[r2SCAN] trigonal BaBe2(PO4)2 (space group P-3m1, trigonal): field gradient Vzz (Ba) = 8.40 ×10²¹ V/m², field gradient's asymmetry (Ba) = 0.00, quadrupole coupling size (Ba) = 47.9 MHz, highest NQR line (Ba) = 24.0 MHz, field gradient Vzz (Be) = -0.008 ×10²¹ V/m², field gradient's asymmetry (Be) = 0.00
[r2SCAN] trigonal BaCu3GaS4 (space group P3221, trigonal): volume = 19.9 Å³/atom
[r2SCAN+U shifted to the HSE06 gap] monoclinic AgMnO2 (space group C2/m, monoclinic): calculated onset above band gap = 0.27 eV, onset of direct absorption at 10 per μm = 2.96 eV, direct absorption at 589 nm = 0.00 per μm, efficiency of an ideal solar cell 0.5 μm thick by direct absorption = 8.0 %
[r2SCAN] Sr2Pt3AuGa4 (space group P-4m2): unscreened plasma energy of free electrons = 4.71 eV, least unscreened plasma energy over polarisations = 3.34 eV, lowest plasmon = 12.24 eV, plasmonic quality −ε1/ε2 at 633 nm = 0.65, sunlight absorbed by an opaque piece = 31 %, daylight through a 10 nm film = 30 %
[r2SCAN] HfZr3 (space group Pmmn): field gradient Vzz (Hf) = 9.24 ×10²¹ V/m², field gradient's asymmetry (Hf) = 0.06, quadrupole coupling size (Hf) = 753 MHz, highest NQR line (Hf) = 161 MHz
[r2SCAN] monoclinic Os4Al13 (space group C2/m, monoclinic): colour CIELAB (L*) = 68, colour CIELAB (a*) = -2, colour CIELAB (b*) = -1, colour CIELAB (C*) = 2
[r2SCAN] monoclinic LaTaN3 (space group P21/c, monoclinic): energy of formation = -1.37 eV/atom
[r2SCAN+rVV10] monoclinic C9H11AlN2 (space group C2/m, monoclinic): electron mass (along a) = 6.0 m_e, electron mass (along b) = 7.2 m_e
[r2SCAN] monoclinic HfZrTiNi3PdAs4 (space group Pm, monoclinic): calculated band gap with spin-orbit coupling = 0.00 eV
[r2SCAN shifted to the HSE06 gap] orthorhombic AuGaS2 (space group Fdd2, orthorhombic): refractive index at 589 nm (along a) = 2.99, refractive index at 589 nm (along b) = 2.59, refractive index at 589 nm (along c) = 2.68
[r2SCAN] 211 MAX phase V2AlC: plasma frequency = 4.07 eV, rms Fermi velocity = 3.46 ×10⁵ m/s, resistivity times mean free path = 11.7 ×10⁻¹⁶ Ω m², lowest plasma frequency = 2.18 eV, highest plasma frequency = 4.74 eV, resistivity times mean free path along best axis = 8.85 ×10⁻¹⁶ Ω m²
[r2SCAN] Mo2CrSi (space group Ama2): resistivity times mean free path along worst axis = 11.5 ×10⁻¹⁶ Ω m²